DFT results

[LAK] K3MnH5 (I4/mcm) (remark: not the ground state): maximum spin magnetic moment on a single atom = 4.313 μ_B
[LDA] MoBiO4 (Pnc2), (010) surface, 8.1 Å film: maximum spin magnetic moment on a single atom = 2.415 μ_B
[PBEsol] Fe2CoNi(11-20) slab (#160), 6.2 Å film: maximum spin magnetic moment on a single atom = 2.938 μ_B
[PBEsol] Ba3ZrFe2O9 (#164) (remark: doubtful: the moment doesn't fit the electron count, so bands are partly filled on this k-mesh): maximum spin magnetic moment on a single atom = 2.862 μ_B